A neutral Cu monovacancy in cubic LaFe₄Cu₃O₁₂ (#204) (40-atom cell, chemical potentials of the pure elements) was studied in PBEsol, where its E_form equals 1.74 eV. monoclinic LaSc₃As₄Te₄ (#6) was studied in MACE-MPA-0 (machine-learned potential), where its formation energy from the elements equals -1.03 eV per atom. Within r²SCAN, a neutral Si vacancy (site 1 of 3) in Ge3Si3N8 (Cc) (28-atom cell) is found to have a total spin magnetic moment of the cell of 4 μB and a highest spin moment of any atom of 0.695 μB. Within PBEsol, orthorhombic ordered Cs₀.₅Rb₀.₅LiCdTe₂ (#21) is found to have an aggregate compressional wave velocity V_P of 2.674 km/s, a transverse sound velocity v_t of the polycrystalline aggregate of 1.522 km/s and a Θ_D (elastic) of 158.8 K. rhombohedral ordered K₀.₅Na₀.₅HgBr₃(112̄0) (#148) (14.2-Å-thick slab) was studied in PBEsol (remark: doubtful: the cells may differ in a second way, such as a distortion that only some of them made, so their differences needn't come from the stated change), where its specific surface energy equals 0.10 J/m². Within PBEsol, a neutral Te monovacancy in tetragonal In₂TeS₄ (#87) (28-atom cell, chemical potentials of the pure elements) is found to have an E_form of 2.23 eV. TiGeO4 (Pmc21) was studied in CAM-B3LYP, where its computed width of the largest electronic gap close to E_F equals 7.732 eV and its computed E_LUMO − E_HOMO equals 7.732 eV. Within HSE06, rhombohedral PtAu₃ (#166) is found to have a N(E) within ~0.2 eV of E_F of 0.293 states/eV per atom and an average Fermi velocity of 11.32 10⁵ m/s. CrPt2Ni (I-4m2) was studied in PBEsol, where its N(E) within ~0.4 eV of E_F equals 1.198 states/eV per atom and its highest spin moment of any atom equals 2.212 μB. Within PET-MAD-S 1.6 (machine-learned potential), Hf-site vanadium (site 2 of 2) in rhombohedral Hf₅NbN₆ (#155) (substituted fraction x = 1/20) is found to have a substitution energy E_sub of 1.70 eV. Within HISS, tetragonal BeAg₂I₄(101) (#121) (5.6-Å-thick slab) is found to have a computed E_gap of 4.41 eV. tetragonal Ti₃MoCo₂(101) (#123) (8.6-Å-thick slab) was studied in EAM (force field), where its specific surface energy equals 1.94 J/m². monoclinic MnCoPd₂Ni₆ (#5) was studied in MACE-MPA-0 (machine-learned potential), where its transverse sound velocity v_t of the polycrystalline aggregate equals 2.928 km/s and its Θ_D (elastic) equals 423.3 K. Within r²SCAN+D3(BJ), trigonal cadmium iodide (CdI₂) (#164) is found to have a unit cell dimension a of 4.257 Å. Within r²SCAN, Ga-site Ge (site 1 of 2) in monoclinic In₄Ga₂PAs₅ (#6) (12.5% Ge doping) is found to have a lattice volume change on a per-atom basis of 0.735 %. B2 iron monosilicide was studied in r²SCAN, where its N(E) within ~0.4 eV of E_F equals 0.490 states/eV per atom. Within MACE-MPA-0 (machine-learned potential), tetragonal Rh₅NiAl₄(110) (#123) (4.2-Å-thick slab) is found to have a specific surface energy of 1.91 J/m². Sr-site K in hexagonal SrZn₅ (#191) (substituted fraction x = 1/6) was studied in r²SCAN, where its unit cell dimension a equals 5.490 Å, its c-axis length equals 4.200 Å, its average distance from the dopant site to its 18 nearest neighbors equals 3.386 Å and its lattice volume change on a per-atom basis equals 0.413 %. Within HSE06, hexagonal YHg₃(101̄0) (#194) (11.3-Å-thick slab) is found to have a N(E) within ~0.2 eV of E_F of 0.556 states/eV per atom. A two-dimensional crystal of monoclinic ZrTi₂Se₆ (#12) (1L) was studied in r²SCAN+D3(BJ)-ATM, where its cleavage energy E_cl equals 0.28 J/m². Within PBEsol, Zr-site W in triclinic Hf₂ZrC₃ (#2) (substituted fraction x = 1/4) is found to have a N(E) within ~0.4 eV of E_F of 0.199 states/eV per atom. rhombohedral KTe₃O₆F (#148) was studied in SOGGA, where its computed width of the largest electronic gap close to E_F equals 3.020 eV and its computed E_LUMO − E_HOMO equals 3.020 eV. Within HLE17, Si substituting for Ga (site 1 of 2) in InGa2AlAs4 (Pmm2) (1 in 8) is found to have a computed width of the largest electronic gap close to E_F of 0.515 eV and a computed E_LUMO − E_HOMO of 0.000 eV. Ag-site Pt in cubic MgY₂Ag (#225) (substituted fraction x = 1/8) was studied in HSE06, where its substitution energy E_sub equals -2.05 eV.